DFT (r2SCAN) run on intermetallic CaCuGa6 [P4/mmm] finished: wavelength (dip in reflectance) = 720 nm, reflectance (dip in reflectance) = 58 %
DFT (r2SCAN) run on intermetallic Ru2Ir [C2/m], 99Ru Mössbauer spectrum finished: mean isomer shift against Ru metal = -0.06 mm/s